## RuRhAl2 (P2/m)
DFT (PBEsol) results
density of states within about 0.4 eV of the Fermi energy: 0.366 states/eV per atom

## AlTaCo6 (P4/mmm, tetragonal)
r2SCAN meta-GGA results
density of states within about 0.2 eV of the Fermi energy: 0.806 states/eV per atom
near-E_F spin polarization: -83.25 %
maximum spin magnetic moment on a single atom: 1.549 μ_B

## h-BN (P63/mmc, hexagonal), uniaxially strained by +2% along [1-100]
GFN1-xTB (tight binding) results
E(ε) − E(0): 8.647 meV per atom
uniaxial stress (+ tensile, − compressive): 14.96 GPa

## ZrSi2O6 (C222)
DFT-LDA results
V/N: 16.7 Å³/atom